[GLLB-SC] Al1 In2 N3 (No. 164), +1.2% uniaxial strain parallel to [0001]: conduction-band effective mass = 0.16 m_0
[PBE] zinc(II) selenide (ZnSe), pressurized to 1 GPa: conduction-band effective mass = 0.09 m_0; vs experiment: ZnSe (F-43m) at ambient pressure: electron mass = 0.142 m_e
[PBEsol] ordered Mg0.5Zn0.5O (No. 187), -2% uniaxial strain parallel to [1-100]: lowest zone-center optical phonon frequency (negative if imaginary) = 193.0 cm-1
[PBEsol on HSE06 bands+SOC] Al2 In1 N3 (No. 156), under biaxial strain of -1.5% in the (0001) plane: 300 K electron mobility averaged over x, y and z = 676.3 cm2/V·s, mean electron mobility in the plane of strain at 300 K = 582.4 cm2/V·s, μe,⊥(300 K) along the strain-plane normal = 864.0 cm2/V·s, directionally averaged hole mobility at 300 K = 24.39 cm2/V·s, average hole mobility in the strained plane at 300 K = 36.39 cm2/V·s, out-of-plane hole mobility at 300 K (normal to the strain plane) = 0.396 cm2/V·s
[PBEsol] NbGa3 (I4/mmm): DOS near EF (about ±0.2 eV) = 0.160 states/eV per atom, mean carrier speed at the Fermi energy = 3.503 10⁵ m/s, directionally averaged bare plasma frequency = 2.296 eV, Drude ħω_p (ab-plane component) = 2.224 eV, bare c-axis plasma frequency ωp,c = 2.435 eV, product of resistivity and electron mean free path, averaged over directions = 45.64 10⁻¹⁶ Ω m²
[PET-MAD-S 1.6 (machine-learned potential)] zinc-blende boron monoarsenide, +2.4% uniaxial strain parallel to [111]: E(ε) − E(0) = 7.277 meV atom⁻¹, axial stress under uniaxial loading (tensile positive) = 7.020 GPa
[PBEsol] ordered YCd0.5Hg0.5 (No. 123): longitudinal sound speed in the polycrystalline material = 3.599 km/s, S-wave velocity of the polycrystalline material = 1.844 km/s, elastic-constant Debye temperature TD = 210.8 K
[GFN1-xTB (tight binding)] AlGa3P4 (P-43m): atomic volume = 22.2 A^3/atom
[r2SCAN] C3 Si2 W1 (No. 156): E_form = 0.06 eV per atom
[PBEsol] Ge1 Mg1 O2 (No. 166): lowest zone-center optical phonon frequency (negative if imaginary) = -100.2 cm-1
[mBJ] fluorite CdF2 (Fm-3m), +1.5% biaxial strain in the (001) plane: theoretical E_gap = 6.56 eV; vs experiment: unstrained CdF2 (cubic fluorite, Fm-3m): band gap = 8.0 eV
[HSE06] ScAl2N3 (I-4m2), -1.5% uniaxial strain along [110]: theoretical E_gap = 3.64 eV
[PBEsol] diamond (carbon), pressurized to 8 GPa: lattice parameter a = 3.533 angstrom, D_calc = 3.617 g/cm3, average nearest-neighbor distance ⟨dNN⟩ = 1.530 angstrom, d_min(C–first shell) = 1.530 angstrom, longest C bond length in the first coordination shell = 1.530 angstrom, relative volume variation = -1.709 %; vs experiment: C (diamond, Fd-3m) at ambient pressure: a = 3.56 Å (298 K), density = 3.516 g/cm³ (293 K, X-ray)
[HSE06] Al2PSb (R3m): theoretical direct band gap = 1.103 eV
[PBEsol] zinc-blende cadmium(II) selenide (No. 216), pressurized to 3 GPa: directionally averaged lattice thermal conductivity κL at 300 K = 4.917 W m-1 K-1, κl,avg (300 K, no isotope scattering) = 5.052 W m-1 K-1; vs experiment: CdSe (wurtzite, P63mc) at ambient pressure: thermal conductivity = 6.2 W/(m K) (single crystal)
[WC] zinc(II) oxide (ZnO): direction-averaged hole mass mh (harmonic mean) = 0.455 m_0; vs experiment: hole mass = 0.59 m_e (wurtzite)